DFT results

Ni-Rh-Al compound NiRhAl$_{2}$ [R3m] | HSE (remark: without LO-TO splitting) | highest phonon wavenumber at q = 0 (without LO–TO splitting): 397 cm-1